Calculated properties

Q: What does r²SCAN give for tetragonal Ti2MnSi2 (P4/mbm, No. 127)?
A: The worst-axis resistivity scaling figure of merit ρ0 × λ is 18.0 ×10⁻¹⁶ Ω m² and the current spin polarisation P is 15 %.

Q: What does r²SCAN give for Ca2Pd2Ag3 (C2/m)?
A: The worst-axis resistivity scaling figure of merit ρ0 × λ is 20.9 ×10⁻¹⁶ Ω m².

Task: estimate the r²SCAN result for tetragonal VPd6Cu (P4/mmm, No. 123).
Answer: worst-axis resistivity scaling figure of merit ρ0 × λ 19.8 ×10⁻¹⁶ Ω m²

Task: estimate the r²SCAN result for orthorhombic Mg2In (Immm, No. 71).
Answer: worst-axis resistivity scaling figure of merit ρ0 × λ 11.9 ×10⁻¹⁶ Ω m²

Q: What does r²SCAN give for ZrNi6Ge6 (P6/mmm)?
A: The worst-axis resistivity scaling figure of merit ρ0 × λ is 16.0 ×10⁻¹⁶ Ω m².

Q: What does r²SCAN give for tetragonal Ti4AgIn3 (I4/mmm, No. 139)?
A: The worst-axis resistivity scaling figure of merit ρ0 × λ is 102 ×10⁻¹⁶ Ω m².

Task: estimate the r²SCAN result for orthorhombic TiCu3Ga (Cmcm, No. 63).
Answer: worst-axis resistivity scaling figure of merit ρ0 × λ 21.3 ×10⁻¹⁶ Ω m²

Q: What does r²SCAN give for tetragonal LaAg2In2 (I4/mmm, No. 139)?
A: The worst-axis resistivity scaling figure of merit ρ0 × λ is 20.0 ×10⁻¹⁶ Ω m².